DFT results

Q: What does r2SCAN+rVV10 give for Sr4Bi6Se13 (space group P21/m)?
A: The ΔEf is -1.12 eV atom⁻¹.

Task: estimate the r²SCAN result for PbAl2O4 (space group Cmcm).
Answer: ΔEf -2.67 eV atom⁻¹

Q: What does r²SCAN give for NaTi2(AsO4)3 (space group R-3)?
A: The ΔEf is -2.10 eV atom⁻¹.

Q: What does r²SCAN give for MoMg3O6 (space group #146)?
A: The ΔEf is -2.64 eV atom⁻¹.